First-principles data

In2GaAlS6 (R3) by SevenNet-0 (machine-learned potential) => second-order elastic constant C44 8.83 GPa, Poisson's ratio (Voigt–Reuss–Hill average) 0.412, polycrystalline longitudinal elastic wave velocity v_l 4.360 km/s, transverse wave speed c_T in a polycrystalline solid 1.687 km/s, elastic Debye temperature θ_D 208.1 K
LiAgN2O4 (Cm) by PBE+D3(BJ) (remark: doubtful) => directionally averaged hole effective mass (harmonic mean) 2.391 m₀
Ta6FeNi (Pm-3) by SevenNet-l3i5 (machine-learned potential) => ΔE_f 0.0 eV atom⁻¹
Mg2GeO2Se2 (Cm), -4.5% uniaxial strain along [010] by GGA-PBEsol (remark: doubtful) => directionally averaged hole effective mass (harmonic mean) 1.319 m₀
wurtzite gallium mononitride (P6_3mc), +3% shear strain between [1-100] and [0001] by GFN1-xTB (tight binding) => frequency of the lowest Γ-point optical mode (negative values denote imaginary frequencies) 96.97 1/cm
Sr2TiMoO6 (P4/mmm) by CHGNet 0.3.0 (machine-learned potential) => arithmetic mean of the Voigt and Reuss shear moduli 50.23 GPa, VRH Young's modulus 135.0 GPa, second-order elastic constant C11 228.5 GPa, second-order elastic constant C12 113.8 GPa, second-order elastic constant C13 99.63 GPa, second-order elastic constant C33 213.7 GPa
rhombohedral elemental antimony (R-3m), -1.5% uniaxial strain along [1-100] by SevenNet-l3i5 (machine-learned potential) => E_strained − E_unstrained 0.871 meV per atom, uniaxial tensile stress (negative in compression) -0.569 GPa
ordered Sn0.7Si0.3 (R3m) by GGA-PBEsol => calculated E_g 0.0 eV
half-Heusler MnPdSb by r2SCAN meta-GGA => magnetization M 1.4 μB/atom; vs experiment: saturation moment per atom = 1.32 μB (C1b)
BiNbBr8 (C2/m), +1.5% biaxial strain in the (001) plane by PBE+D3(BJ) => mean atomic volume 33 A^3/atom
Si2GeO6 (C222), +2% biaxial strain in the (001) plane by HSE06@PBE => calculated direct gap E_g,dir 6.689 eV
gamma′-Fe4C, spins alternating (111) planes by GGA-PBE => density of states N(E) averaged over approximately E_F ± 0.4 eV 1.250 states/eV per atom, highest spin moment of any atom 2.962 μB, energy difference E − E(FM start) 114.8 meV per Fe atom